Computed values

InGaZnO₄ (amorphous, low density, 5.24 g/cm³), Zn atom (bonded to 4 O; 3.29 Å from the defect) at interstitial H (charge -1; as H on metal; nearest metals Ga at 1.6 Å, Zn at 3.1 Å, Zn at 3.2 Å, Ga at 3.2 Å and Zn at 3.3 Å); DFT-r2SCAN (remark: such values missed their lab check; a learned potential made the glass; usually not the lowest form at this charge); quadrupole coupling C_Q of ⁶⁷Zn: -19.2 MHz; field-gradient asymmetry η: 0.58
amorphous HfO₂ with 6.7 OH per 100 Å² of surface, reaction O-[C3H9Si]* + Hf(NMe2)4 → O-Hf(NMe2)3* + [C3H9Si]NMe2 (Hf(NMe2)4 = tetrakis(dimethylamido)hafnium) at a full inhibitor layer of chlorotrimethylsilane (bound by SiMe3Cl + H* → SiC3H9* + HCl; 2.5 per nm²), supercell area 1.19 nm², p_gas = 10 Pa; transition-state theory on r²SCAN+rVV10 (remark: not checked against measurements; an unconfirmed saddle; one patch of a glass that a learned potential made; other bonds change too; with estimated vibrations); log10 of the prefactor of the reaction from the adsorbed state in s⁻¹ (250 °C): 7.3; log10 of the rate constant of the reaction from the adsorbed state in s⁻¹ (250 °C): -10.3
the reaction cyclo[CH(SiCl)CHCHCHCH]* → (Cp)* + SiCl* on Si-terminated NbSi2(10-12); optB88-vdW//rev-vdW-DF2 (remark: not checked against measurements); reaction energy (each species adsorbed separately): -0.29 eV
diamond cubic Si in Fd-3m, interstitial Ge, net spin 1 μB at charge +1 and 0 μB at charge 0, in a metastable form at charge +1; HISS (remark: one charge is never the lowest (negative U); such barriers missed their lab check, and real ones can be far lower); Marcus capture barrier (electron capture at charge +1): 0.30 eV; Marcus capture barrier (hole capture at charge 0): 0.04 eV